[r2SCAN meta-GGA] ScAl7N8 (space group Cm), Re on Sc's site, an ordered alloy: Re–N nearest-neighbour bond length for charge +4 = 1.83 Å, Re displacement from the ideal lattice site, charge state +4 = 0.02 Å, Re–N nearest-neighbour bond length for charge +3 = 1.86 Å, Re displacement from the ideal lattice site, charge state +3 = 0.02 Å, Re–N nearest-neighbour bond length for charge +1 = 1.91 Å, Re displacement from the ideal lattice site, charge state +1 = 0.23 Å